DFT results

We ran DFT-r2SCAN on a neutral Pt-on-Pd antisite in Sc4RhPt2Pd in R-3m (32-atom cell, from the pure elements) and found that its formation energy is -0.64 eV. We ran optB86b-vdW on neutral Cd_Te (next to 6 Pb) in CdPb5Se3Te3 in P1, no. 1 (24 atoms per supercell, pure elements as reference) (remark: doubtful: it includes the strain energy of another functional's geometry) and found that its formation energy is 2.01 eV.